Computed values

Crystal	Space group	Case	Method	Remark	Result
FeCo2Ga	Fm-3m	+2.4% biaxial strain in the (001) plane, other dimensions held	mBEEF	-	DOS within ~0.2 eV of EF 0.564 states/eV per atom; average Fermi velocity 3.651 10⁵ m/s; spin polarisation in the vicinity of the Fermi level -29.14 %; maximum atom-resolved spin moment 2.900 μ_B; ΔE vs. the undeformed cell 17.61 meV atom⁻¹; mean biaxial stress (tension positive) 8.979 GPa
orthorhombic WRhO4	Cmmm	in the WCrO4 lattice	PBEsol+DMFT	-	largest local d moment surviving at long times in the paramagnet 0.030 μ_B; max. d-shell μ_inst 1.063 μ_B; quasi-particle mass in units of the bare band mass 1.024
trigonal NaLiBe2P2	P-3m1	-	PBEsol	-	lowest optical-branch frequency at the BZ center (negative for an imaginary mode) 115.4 cm⁻¹; orientation-averaged phonon thermal conductivity at 300 K 7.591 W/(m K); phonon thermal conductivity perpendicular to the c-axis at 300 K 10.46 W/(m K); c-axis component of the lattice thermal conductivity tensor at 300 K 1.852 W/(m K); average κL at 300 K (isotopically pure) 7.648 W/(m K)
trigonal RbNaZn2Sb2	P-3m1	-	PET-OMat-S (machine-learned potential)	-	G_Hill 17.86 GPa; isotropic Young's modulus in the Voigt–Reuss–Hill (VRH) scheme 42.96 GPa; second-order elastic constant C11 80.84 GPa; second-order elastic constant C12 20.28 GPa; second-order elastic constant C13 5.52 GPa; second-order elastic constant C33 27.25 GPa
tetragonal ordered In0.5Sc0.5N	I-42d	-	PBEsol	-	mean atomic volume 14.8 Å³/atom
orthorhombic HfZrCoNi	Amm2	(001) biaxial strain, ε = +2%	AM05	-	DOS within ~0.2 eV of EF 0.767 states/eV per atom; average Fermi velocity 3.151 10⁵ m/s
hexagonal KCuTe	P6_3/mmc	-	LDA	-	ΔHf -0.56 eV per atom
tetragonal BaHgIn3	I-4m2	-	MACE-MPA-0 (machine-learned potential)	-	ΔHf -0.37 eV per atom
tetragonal La2NiGaC	P4/mmm	-	PBEsol	without LO-TO splitting	ω_max(Γ) 812 cm⁻¹
tetragonal VSnO4	I4_1md	-	optB86b-vdW+U	-	maximum atom-resolved spin moment 1.048 μ_B
rhombohedral Sr3CaRh6Mg2	R3m	-	PET-OMat-S (machine-learned potential)	-	K0 78 GPa
B3N2P	Imm2	+2.4% biaxial strain in the (100) plane	AM05	-	mean atomic volume 7.9 Å³/atom